Ge2SnSiO8 (P1, #1), superlattice period 1 + 1 | DFT (PBEsol) | mean nearest-neighbour (NN) distance of tin for a coordination number of 4: 1.950 Å